DFT results

1. aqueous [Fe(C4H5NO4)(H2O)3]⁺ ion, octahedral, sextet, ligand bound by 1 amine N and 2 carboxyl O; ligand, in any protonation state: iminodiacetate: ωB97M-V/SMD//B3LYP-D4 with no outer waters minimum Wiberg bond order between Fe and a carboxyl O of the ligand 0.38, maximum bond order (Wiberg) between Fe and a coordinated carboxyl O 0.39, WBI of the Fe–N bond to the ligand's amino group 0.27, WBI_min(Fe–OH2) 0.20, maximum iron–water bond order (Wiberg) 0.21